According to DFT-HSE06, In2PtAg in P4/mmm (remark: doubtful) has a ⟨vF⟩ of 10.67 10⁵ m/s.
At the PET-MAD-S 1.6+D3(BJ) (machine-learned potential) level, ordered Rb0.5K0.5BrF in No. 63 (+3% biaxial strain in the (100) plane) shows a mean atomic volume of 25.9 Å³/atom.
At the DFT-r2SCAN level, Ba2Sr3Pd in No. 71 (-1.6% biaxial strain in the (001) plane) (remark: without LO-TO splitting) shows an ω_max(Γ) of 147 cm⁻¹.
According to vdW-DF-cx+U+SOC, PrIrPt in Imma (-3% uniaxial strain along [100]) has a magnetization M of 0.67 μB per atom.
At the DFT-PBEsol level, NbCo2Zn in Fm-3m (-1.2% biaxial strain in the (001) plane) (remark: without LO-TO splitting) shows an ω_max(Γ) of 240 cm⁻¹.
According to PET-OMat-S (machine-learned potential), B1 CdSe (+1% biaxial strain in the (001) plane) has a lowest ω_opt(Γ) (< 0 if imaginary) of 61.40 cm⁻¹.
At the r2SCAN+D3(BJ) level, GaSeCl in No. 11 shows a mean atomic volume of 26.1 Å³/atom.
According to DFT-r2SCAN, SbBN2 in No. 115 has a calculated bandgap energy of 0.00 eV.
According to DFT (LDA), hexagonal close-packed Rh (at 12 GPa) (remark: doubtful) has a ⟨vF⟩ of 4.251 10⁵ m/s.
According to DFT-r2SCAN, Sn2Hg2ZnS5 in I-4m2 has a mean atomic volume of 26.9 Å³/atom.
At the r2SCAN+rVV10 level, Y2LiSi2 in No. 127 shows an enthalpy of formation of -0.74 eV per atom.
According to DFT-r2SCAN, In3P2Sb in No. 115 (remark: doubtful: the gap is so narrow that the bands may be inverted) has a mh* (harmonic average over directions) of 0.074 m_0.
According to DFT-PBEsol, Cd3Sc3As3Se2S in No. 8 (remark: doubtful: it relaxed to a cell whose proportions differ from the given one's by over 8%) has a mh* (harmonic average over directions) of 1.611 m_0, a Hill shear modulus of 10.15 GPa, an E_VRH of 28.69 GPa, a Γ-point frequency of the computational cell's topmost phonon branch of 324.8 cm⁻¹, a CdScAsS–CdScAsSe mixing energy (R3m endmembers as reference) of -0.099 meV atom⁻¹ and a Poisson's ratio from the Hill-averaged bulk and shear moduli of 0.414.
According to DFT-r2SCAN, Li3NbSe2Te2 in Cmm2 (remark: doubtful) has a mh* (harmonic average over directions) of 1.235 m_0.
At the DFT (LDA) level, Na5LiO6 in No. 8 (remark: doubtful: it includes the strain energy of another functional's geometry) shows a LiO–NaO mixing energy (C2/m endmembers as reference) of 15.54 meV atom⁻¹.
At the DFT-HSE06 level, In2AlP2As in P-3m1 shows a mean atomic volume of 19.7 Å³/atom.